DFT results

A neutral Al vacancy (site 2 of 2) in Cd3Al2SnO8 in Cm (28-atom cell) was studied in PBEsol+D3(BJ), where its total magnetization of the cell equals 3 Bohr magnetons and its maximum spin magnetic moment on a single atom equals 0.444 Bohr magnetons.